[DFT-LDA] Ga3AlN4 [P3m1], +1% biaxial strain in the (0001) plane, other dimensions held: electron effective mass m* = 0.22 m_e
[revPBE+D3] SiO2 [Ima2], +1.5% biaxial strain in the (001) plane, other dimensions held (remark: doubtful: it relaxed to a cell whose proportions differ from the given one's by over 8%): electron effective mass m* = 1.19 m_e; vs observed: SiO2 (amorphous): electron mass = 0.5 m_e (film, tunnelling effective mass, thermally grown thin oxide, Fowler-Nordheim tunnelling)
[PBEsol+D3(BJ)] clinopyroxene MgGeO3 [C2/c], at 3 GPa: electron effective mass m* = 0.34 m_e
[GGA-PBEsol] HfSi2O6 [C222]: electron effective mass m* = 0.57 m_e
[WC] anti-CdCl2-type Cs2O [R-3m], -3.6% biaxial strain in the (0001) plane: electron effective mass m* = 0.36 m_e
[r²SCAN] InAl5P2As4 [Pmm2], -2.4% biaxial strain in the (010) plane: electron effective mass m* = 0.37 m_e
[PBEsol+D3] Rb2SiF6 [Fm-3m]: electron effective mass m* = 0.51 m_e
[GGA-PBE] Pb3ZrTi2O9 [P4mm], +2.4% uniaxial strain along [001]: electron effective mass m* = 1.02 m_e
[optB88-vdW] InGaAl2O6 [R3]: electron effective mass m* = 0.30 m_e
[GGA-PBEsol] GaAlN2 [P3m1]: electron effective mass m* = 0.24 m_e
[GGA-PBE] SnSi2O6 [C222]: electron effective mass m* = 0.62 m_e
[r²SCAN] Rb2Co3S4 [Fmmm]: electron effective mass m* = 1.10 m_e
[GGA-PBEsol] AlSiGeNbO8 [I-4m2]: electron effective mass m* = 1.59 m_e
[GGA-PBEsol] NbOBrI, sheet, +0.75% biaxial strain in its plane: electron effective mass m* = 0.61 m_e
[DFT-LDA] h-BN, at 1.5 GPa: electron effective mass m* = 0.45 m_e
[GGA-PBEsol] BaCaHf2O6 [Pm]: electron effective mass m* = 0.56 m_e
[GGA-PBE] KBiZrTiO6 [Cm] (remark: doubtful): electron effective mass m* = 2.02 m_e
[r²SCAN] RbNbN2 [R-3m]: electron effective mass m* = 0.50 m_e
[GGA-PBE] Sb4SSe5, sheet: electron effective mass m* = 0.12 m_e
[rev-vdW-DF2] W2Mo2Se3Te5 [P3m1], -2% uniaxial strain along [0001]: electron effective mass m* = 0.46 m_e
[r²SCAN] Al5P2As3 [Imm2], on the lattice of Ga5P2As3 (remark: doubtful): electron effective mass m* = 0.33 m_e
[GLLB-SC] Pb2TiHfO6 [P4/mmm], at 8 GPa (remark: doubtful): electron effective mass m* = 0.93 m_e
[WC] wurtzite CdS: electron effective mass m* = 0.12 m_e; vs observed: electron mass = 0.21 m_e (wurtzite, 300 K)
[r²SCAN] Sc2GaN3 [P-3m1], -1.2% biaxial strain in the (0001) plane: electron effective mass m* = 0.41 m_e
[GGA-PBEsol] SrCa3Zn2N4 [Amm2]: electron effective mass m* = 1.27 m_e
[GGA-PBE] Pb5STe4 [I4/mmm]: electron effective mass m* = 0.19 m_e
[r²SCAN] Pb2HfZrO6 [P4/mmm] (remark: doubtful): electron effective mass m* = 0.28 m_e
[DFT-LDA] 2H-MoTe2: electron effective mass m* = 0.43 m_e
[GGA-PBEsol] LaBi2FeO6 [R3] (remark: doubtful): electron effective mass m* = 3.69 m_e
[GGA-PBE] AgAlO2 [R3m], at 3 GPa: electron effective mass m* = 0.32 m_e
[mBJ] Hf3ZrO8 [I-42m] (remark: doubtful): electron effective mass m* = 1.42 m_e
[PBE+D3(BJ)] RbLiF2 [C2/c], +2.4% uniaxial strain along [100], other dimensions held: electron effective mass m* = 0.55 m_e